DFT results

boundary diffusion of Ag in fcc Ir along the Σ11 (113)[11̄0] symmetric tilt boundary by r2SCAN meta-GGA (remark: this method missed its lab check) => substitutional Ag energy relative to the most stable Ag site there 0.00 eV, energy of the Ag_Ir–V_Ir pair relative to the most stable Ag state there 1.02 eV